With G0W0 with the Bethe-Salpeter equation (from r²SCAN), we obtain for SrZnC2N4 (space group I-42d) a lowest direct excitonic transition energy from G₀W₀ and the Bethe–Salpeter equation of 5.40 eV and a computed electron–hole binding energy counted in the optical gap E_opt of 0.98 eV.
With G0W0 with the Bethe-Salpeter equation (from r²SCAN), we obtain for BaB2O4 (space group P-1) a lowest direct excitonic transition energy from G₀W₀ and the Bethe–Salpeter equation of 6.90 eV and a computed electron–hole binding energy counted in the optical gap E_opt of 1.16 eV.
With G0W0 with the Bethe-Salpeter equation (from r²SCAN), we obtain for Cs2SbBrCl4 (space group I4mm) a lowest direct excitonic transition energy from G₀W₀ and the Bethe–Salpeter equation of 3.96 eV and a computed electron–hole binding energy counted in the optical gap E_opt of 1.53 eV.
Calculations on Sr2PO3F3 (space group Cc) with G0W0 with the Bethe-Salpeter equation (from r²SCAN) yield a lowest direct excitonic transition energy from G₀W₀ and the Bethe–Salpeter equation of 7.87 eV and a computed electron–hole binding energy counted in the optical gap E_opt of 1.26 eV.
With G0W0 with the Bethe-Salpeter equation (from r²SCAN), we obtain for Ba4Se3Cl2 (space group R-3m) a lowest direct excitonic transition energy from G₀W₀ and the Bethe–Salpeter equation of 3.88 eV and a computed electron–hole binding energy counted in the optical gap E_opt of 0.51 eV.
With G0W0 with the Bethe-Salpeter equation (from r²SCAN), we obtain for Mg2Na3SbO6 (space group C2/m) a lowest direct excitonic transition energy from G₀W₀ and the Bethe–Salpeter equation of 5.70 eV and a computed electron–hole binding energy counted in the optical gap E_opt of 0.84 eV.
Calculations on PdAg2Cl5 (space group P-1) with G0W0 with the Wannier-Mott model (from r²SCAN) yield a lowest direct excitonic transition energy from G₀W₀ and the Bethe–Salpeter equation of 0.43 eV.
With G0W0 with the Wannier-Mott model (from r²SCAN), we obtain for Ga4SeS5 (space group Pmm2) a lowest direct excitonic transition energy from G₀W₀ and the Bethe–Salpeter equation of 2.22 eV.